compound  functional  remark  result
single W adatom on the Cu_0.75Si_0.25 top layer of Cu(111)  RPBE  not checked against measurements; functionals disagree on its spin; the added element's arrangement is assumed  adatom migration barrier for hopping in the most favourable direction 1.074 eV; exchange diffusion barrier with a surface atom 0.487 eV
Au/Ir(111) (single adatom, 1.5% biaxial tensile strain)  RPBE  not checked against measurements  adatom migration barrier for hopping in the most favourable direction 0.146 eV